Q: What does transition-state theory on HSE06-D3(BJ)//r2SCAN+rVV10 give for the reaction Ge2H6(g) → GeH3* + GeH3* (dissociative adsorption) at the two atoms of one dimer (bare Si and bare Si) on otherwise Cl-covered Si(001)-2×1 (2.36 nm² cell) (remark: r2SCAN+rVV10 missed its lab check on barriers; a lower path may exist)?
A: The log10 of the rate of crossing the barrier in s⁻¹ (from the gas at 1 Torr, per free site, 400 °C) is 2.1, the log10 of the rate of crossing the barrier in s⁻¹ (from the gas at 1 Torr, per free site, 600 °C) is 2.1, the log10 of the rate of crossing the barrier in s⁻¹ (from the gas at 1 Torr, per free site, 800 °C) is 2.1, the log10 of the rate of crossing the barrier in s⁻¹ (from the gas at 1 Torr, per free site, 1000 °C) is 2.2, the log10 of the rate constant of crossing the barrier in s⁻¹ (from the adsorbed state, 400 °C) is 6.5 and the log10 of the rate constant of crossing the barrier in s⁻¹ (from the adsorbed state, 600 °C) is 8.0.

Task: estimate the transition-state theory on RPBE//r2SCAN+rVV10 result for the etch step (*CH2)2(*O)SiF + HF(g) → (*CH2)(*O)SiF2 + *CH3 (HF breaking the Si-C back bond; CH2 in place of two of the site's O neighbours) on hydroxylated α-cristobalite SiO₂(101) surface with a single-silanol density of 4.9 OH/nm² (1.63 nm² slab cell) (remark: r2SCAN+rVV10 missed its lab check on barriers).
Answer: log10 of the rate of crossing the barrier in s⁻¹ (from the gas at 1 Torr, per free site, 25 °C) -29.6, log10 of the rate of crossing the barrier in s⁻¹ (from the gas at 1 Torr, per free site, 250 °C) -15.9, log10 of the rate of crossing the barrier in s⁻¹ (from the gas at 1 Torr, per free site, 600 °C) -8.5, log10 of the rate constant of crossing the barrier in s⁻¹ (from the adsorbed state, 25 °C) -25.0, log10 of the rate constant of crossing the barrier in s⁻¹ (from the adsorbed state, 250 °C) -9.1 and log10 of the rate constant of crossing the barrier in s⁻¹ (from the adsorbed state, 600 °C) -0.6

Task: estimate the transition-state theory on ωB97M-V//r2SCAN+rVV10 result for the reaction SiH4(g) + H* → SiH3* + H2(g) (exchange with a surface group; the molecule's Si atom gives one of its own H atoms to the leaving group, and takes the surface's) at a surface Si atom on Si(001)-(2×1):H with a single Ge atom directly beneath the reaction site (in-plane supercell area 2.36 nm²) (remark: not checked against measurements; a lower path may exist).
Answer: log10 of the rate of crossing the barrier in s⁻¹ (from the gas at 1 Torr, per free site, 400 °C) -11.8, log10 of the rate of crossing the barrier in s⁻¹ (from the gas at 1 Torr, per free site, 600 °C) -7.7, log10 of the rate of crossing the barrier in s⁻¹ (from the gas at 1 Torr, per free site, 800 °C) -5.1, log10 of the rate of crossing the barrier in s⁻¹ (from the gas at 1 Torr, per free site, 1000 °C) -3.3, log10 of the rate constant of crossing the barrier in s⁻¹ (from the adsorbed state, 400 °C) -4.7 and log10 of the rate constant of crossing the barrier in s⁻¹ (from the adsorbed state, 600 °C) -0.4